Computed values

We ran PET-OMAD-S (machine-learned potential) on Ge3P4 (P-43m) and found that its shear modulus (Hill average) is 41.13 GPa, its Young's modulus (Hill average) is 101.4 GPa, its elastic constant C11 is 101.4 GPa, its elastic constant C12 is 43.92 GPa, its elastic constant C44 is 52.30 GPa and its Poisson's ratio (Hill average) is 0.232.
When CaBiSbTiO6 (R3) is calculated with MACE-MPA-0 (machine-learned potential) (remark: doubtful: the cell is unstable against strain in DFT), the shear modulus (Hill average) is 17.27 GPa, the Young's modulus (Hill average) is 46.32 GPa, the elastic constant C11 is 119.2 GPa, the elastic constant C12 is 84.65 GPa, the elastic constant C13 is 8.73 GPa and the elastic constant C33 is 58.72 GPa.
When Sc3Ru2Cd intermetallic (P4/mmm) is calculated with HSE06, the shear modulus (Hill average) is 47.36 GPa, the Young's modulus (Hill average) is 122.5 GPa, the elastic constant C11 is 207.1 GPa, the elastic constant C12 is 71.49 GPa, the elastic constant C13 is 66.96 GPa and the elastic constant C33 is 108.5 GPa.
When niobium ruthenium phosphide (NbRuP) (F-43m) is calculated with PBEsol, the shear modulus (Hill average) is 74.00 GPa, the Young's modulus (Hill average) is 199.4 GPa, the elastic constant C11 is 290.6 GPa, the elastic constant C12 is 181.6 GPa and the elastic constant C44 is 90.85 GPa.
When MgAg2SiTe4 (I-4) is calculated with PET-OMat-S (machine-learned potential), the shear modulus (Hill average) is 14.47 GPa, the Young's modulus (Hill average) is 38.59 GPa, the elastic constant C11 is 51.42 GPa, the elastic constant C12 is 32.05 GPa, the elastic constant C13 is 32.56 GPa and the elastic constant C33 is 50.49 GPa.
When CoMn3Ni4 intermetallic (P4/mmm) is calculated with MACE-MPA-0 (machine-learned potential) (remark: not the ground state), the shear modulus (Hill average) is 85.80 GPa, the Young's modulus (Hill average) is 211.7 GPa, the elastic constant C11 is 238.6 GPa, the elastic constant C12 is 7.27 GPa, the elastic constant C13 is 128.2 GPa and the elastic constant C33 is 273.8 GPa.
When barium palladium silver carbide (Ba2PdAgC) (P4/mmm) is calculated with MACE-MPA-0 (machine-learned potential), the shear modulus (Hill average) is 17.58 GPa, the Young's modulus (Hill average) is 46.12 GPa, the elastic constant C11 is 70.12 GPa, the elastic constant C12 is 10.05 GPa, the elastic constant C13 is 21.53 GPa and the elastic constant C33 is 148.0 GPa.
When CuHg2InTeS3 (P1) is calculated with MACE-MPA-0 (machine-learned potential), the shear modulus (Hill average) is 15.61 GPa, the Young's modulus (Hill average) is 42.06 GPa, the Poisson's ratio (Hill average) is 0.347, the longitudinal speed of sound in a polycrystal is 3.268 km/s, the transverse speed of sound in a polycrystal is 1.580 km/s and the elastic Debye temperature is 176.9 K.
When NaLaHfSnO6 (R3) is calculated with r2SCAN, the shear modulus (Hill average) is 54.60 GPa, the Young's modulus (Hill average) is 147.0 GPa, the elastic constant C11 is 287.7 GPa, the elastic constant C12 is 125.8 GPa, the elastic constant C13 is 98.93 GPa and the elastic constant C33 is 227.5 GPa.
When Cd2Hg2STe3 (P3m1) is calculated with LDA, the shear modulus (Hill average) is 13.75 GPa, the Young's modulus (Hill average) is 37.67 GPa, the elastic constant C11 is 66.50 GPa, the elastic constant C12 is 41.15 GPa, the elastic constant C13 is 33.90 GPa and the elastic constant C33 is 81.83 GPa.
We ran MACE-MPA-0 (machine-learned potential) on yttrium rhenium gallium carbide (YRe2Ga2C) (P4/mmm) and found that its shear modulus (Hill average) is 71.73 GPa, its Young's modulus (Hill average) is 190.5 GPa, its elastic constant C11 is 374.1 GPa, its elastic constant C12 is 127.5 GPa, its elastic constant C13 is 121.9 GPa and its elastic constant C33 is 222.8 GPa.
We ran PBEsol on Li2ScO6Cl (R-3) and found that its shear modulus (Hill average) is 96.99 GPa, its Young's modulus (Hill average) is 236.5 GPa, its elastic constant C11 is 257.6 GPa, its elastic constant C12 is 59.17 GPa and its elastic constant C13 is 89.88 GPa.
When magnesium cadmium zinc oxide (MgCdZnO3) (P3m1) is calculated with PBEsol, the shear modulus (Hill average) is 28.59 GPa, the Young's modulus (Hill average) is 79.41 GPa, the elastic constant C11 is 164.0 GPa, the elastic constant C12 is 90.66 GPa and the elastic constant C13 is 87.59 GPa.
We ran PET-OMAD-S (machine-learned potential) on ZnCd2SeTe2 (P3m1) and found that its shear modulus (Hill average) is 16.62 GPa, its Young's modulus (Hill average) is 44.36 GPa, its elastic constant C11 is 67.06 GPa, its elastic constant C12 is 31.65 GPa, its elastic constant C13 is 30.92 GPa and its elastic constant C33 is 83.70 GPa.
We ran MACE-MPA-0 (machine-learned potential) on titanium cobalt selenide (Ti6CoSe2) (P-62m) and found that its shear modulus (Hill average) is 55.57 GPa, its Young's modulus (Hill average) is 146.3 GPa, its elastic constant C11 is 192.0 GPa, its elastic constant C12 is 104.1 GPa, its elastic constant C13 is 99.29 GPa and its elastic constant C33 is 204.9 GPa.
We ran SevenNet-l3i5 (machine-learned potential) on Ta4CuAl3 intermetallic (P3m1) and found that its shear modulus (Hill average) is 14.19 GPa, its Young's modulus (Hill average) is 41.15 GPa, its elastic constant C11 is 142.6 GPa, its elastic constant C12 is 137.6 GPa, its elastic constant C13 is 112.5 GPa and its elastic constant C33 is 230.4 GPa.
When tungsten platinum germanide (WPtGe) (P4/nmm) is calculated with PET-OMat-S (machine-learned potential), the shear modulus (Hill average) is 35.77 GPa, the Young's modulus (Hill average) is 95.97 GPa, the elastic constant C11 is 288.6 GPa, the elastic constant C12 is 68.73 GPa, the elastic constant C13 is 64.47 GPa and the elastic constant C33 is 88.00 GPa.
When cesium lithium bromide (CsLi3Br4) (Pm-3m) is calculated with LDA, the shear modulus (Hill average) is 9.54 GPa, the Young's modulus (Hill average) is 24.96 GPa, the highest zone-centre vibration of the computed cell is 198.3 cm⁻¹, the Poisson's ratio (Hill average) is 0.308, the longitudinal speed of sound in a polycrystal is 3.223 km/s and the transverse speed of sound in a polycrystal is 1.696 km/s.
When scandium sulfide (ScS) (P-6m2) is calculated with PET-OMAD-S (machine-learned potential), the shear modulus (Hill average) is 66.67 GPa, the Young's modulus (Hill average) is 162.9 GPa, the elastic constant C11 is 168.0 GPa, the elastic constant C12 is 41.18 GPa, the elastic constant C13 is 63.10 GPa and the elastic constant C33 is 222.2 GPa.
When Nb3Au intermetallic (Pm-3n) is calculated with PET-OMAD-S (machine-learned potential), the shear modulus (Hill average) is 55.25 GPa, the Young's modulus (Hill average) is 150.2 GPa, the elastic constant C11 is 306.8 GPa, the elastic constant C12 is 113.9 GPa, the elastic constant C44 is 37.37 GPa and the Poisson's ratio (Hill average) is 0.359.
When CdIn2GeAs4 (I-42m) is calculated with PBEsol, the shear modulus (Hill average) is 27.39 GPa, the Young's modulus (Hill average) is 70.99 GPa, the elastic constant C11 is 83.35 GPa, the elastic constant C12 is 45.43 GPa, the elastic constant C13 is 46.42 GPa and the elastic constant C33 is 78.82 GPa.
When Mg4RhCd (P4/mmm) is calculated with PET-OMAD-S (machine-learned potential) (remark: doubtful: it relaxed to a cell whose proportions differ from the given one's by over 8%), the shear modulus (Hill average) is 28.47 GPa, the Young's modulus (Hill average) is 73.63 GPa, the elastic constant C11 is 83.27 GPa, the elastic constant C12 is 61.96 GPa, the elastic constant C13 is 50.68 GPa and the elastic constant C33 is 59.92 GPa.
When TiIr2Ga intermetallic (I4/mmm) is calculated with MACE-MPA-0 (machine-learned potential), the shear modulus (Hill average) is 94.79 GPa, the Young's modulus (Hill average) is 251.5 GPa, the elastic constant C11 is 340.6 GPa, the elastic constant C12 is 198.2 GPa, the elastic constant C13 is 198.4 GPa and the elastic constant C33 is 308.4 GPa.
We ran MACE-MPA-0 (machine-learned potential) on Sc4AsSb3 (Cmmm) and found that its shear modulus (Hill average) is 42.38 GPa, its Young's modulus (Hill average) is 105.7 GPa, its Poisson's ratio (Hill average) is 0.247, its longitudinal speed of sound in a polycrystal is 4.881 km/s, its transverse speed of sound in a polycrystal is 2.830 km/s and its elastic Debye temperature is 322.7 K.
We ran PBEsol on strontium copper fluoride (SrCu2F6) (P-31m) and found that its shear modulus (Hill average) is 11.21 GPa, its Young's modulus (Hill average) is 31.96 GPa, its elastic constant C11 is 100.7 GPa, its elastic constant C12 is 79.61 GPa, its elastic constant C13 is 56.49 GPa and its elastic constant C33 is 77.88 GPa.
We ran PBEsol on titanium gallium boride (Ti3GaB) (Pm-3m) and found that its shear modulus (Hill average) is 101.6 GPa, its Young's modulus (Hill average) is 244.9 GPa, its elastic constant C11 is 333.0 GPa, its elastic constant C12 is 40.97 GPa, its elastic constant C44 is 79.46 GPa and its Poisson's ratio (Hill average) is 0.205.
When gallium indium antimonide (Ga2InSb2) (P-3m1) is calculated with PET-OMat-S (machine-learned potential), the shear modulus (Hill average) is 11.84 GPa, the Young's modulus (Hill average) is 31.61 GPa, the elastic constant C11 is 53.19 GPa, the elastic constant C12 is 32.81 GPa, the elastic constant C13 is 20.28 GPa and the elastic constant C33 is 41.34 GPa.
When K2BaO2 (P-3m1) is calculated with PBEsol, the shear modulus (Hill average) is 16.25 GPa, the Young's modulus (Hill average) is 40.52 GPa, the elastic constant C11 is 77.01 GPa, the elastic constant C12 is 30.90 GPa and the elastic constant C13 is 23.16 GPa.
When potassium tin hydride (K2SnH6) (P-3m1) is calculated with PET-OMat-S+D3(BJ) (machine-learned potential), the shear modulus (Hill average) is 13.56 GPa, the Young's modulus (Hill average) is 33.29 GPa, the elastic constant C11 is 42.30 GPa, the elastic constant C12 is 11.71 GPa, the elastic constant C13 is 9.99 GPa and the elastic constant C33 is 36.08 GPa.
When calcium lanthanum hafnium oxide (CaLa2HfO6) (R3) is calculated with SevenNet-l3i5 (machine-learned potential), the shear modulus (Hill average) is 53.04 GPa, the Young's modulus (Hill average) is 136.0 GPa, the elastic constant C11 is 218.6 GPa, the elastic constant C12 is 104.9 GPa, the elastic constant C13 is 59.11 GPa and the elastic constant C33 is 118.3 GPa.
When CsSnFBr2 (P21/m) is calculated with PET-MAD-S 1.6+D3(BJ) (machine-learned potential), the shear modulus (Hill average) is 8.27 GPa, the Young's modulus (Hill average) is 21.45 GPa, the Poisson's ratio (Hill average) is 0.297, the longitudinal speed of sound in a polycrystal is 2.482 km/s, the transverse speed of sound in a polycrystal is 1.333 km/s and the elastic Debye temperature is 141.5 K.
We ran PET-OMat-S (machine-learned potential) on niobium osmium antimonide (NbOsSb) (F-43m) and found that its shear modulus (Hill average) is 66.66 GPa, its Young's modulus (Hill average) is 177.3 GPa, its elastic constant C11 is 262.2 GPa, its elastic constant C12 is 129.9 GPa, its elastic constant C44 is 67.01 GPa and its Poisson's ratio (Hill average) is 0.330.